Computed values

chalcopyrite CuInTe2 / GGA-PBE / computed band gap 0.00 eV; vs experiment: band gap = 0.98 eV (chalcopyrite)
Ir3Hg2Zn (P4/mmm) / r²SCAN / computed band gap 0.00 eV
monoclinic Na2PdO3 (C2/m, no. 12) / HSE06+D3 / computed band gap 2.92 eV
Ra2ScNbO6 (Cmm2) / HSE / computed band gap 3.77 eV
cubic NaCaAs (F-43m, no. 216) / an optimally tuned hybrid with spin-orbit coupling / computed band gap 2.93 eV
orthorhombic Be2As2O7 (Imm2, no. 44) / r2SCAN+rVV10 / computed band gap 2.39 eV
rhombohedral InWO3F3 (R3, no. 146) / HSE / computed band gap 5.56 eV
tetragonal LaOs6B2C (I4/mmm, no. 139) / GGA-PBE / computed band gap 0.00 eV
cubic Ba2LaPuO6 (Fm-3m, no. 225) / HSE / computed band gap 3.30 eV
rhombohedral ZnInGaS4 (R3m, no. 160) / HSE / computed band gap 0.89 eV
anti-Ruddlesden-Popper Ca4P2O / HSE / computed band gap 2.05 eV
tetragonal LiMgGaF6 (P4_2nm, no. 102) / HSE / computed band gap 8.76 eV
GdLuO3 (Pnma) / HSE / computed band gap 6.08 eV
Ba3Al2O5Cl2 (I4/mmm) / HSE / computed band gap 4.53 eV
orthorhombic CsCoVF6 (Imma, no. 74) / r2SCAN+U / computed band gap 1.65 eV
ThMnC (P42/mmc) / r²SCAN / computed band gap 0.00 eV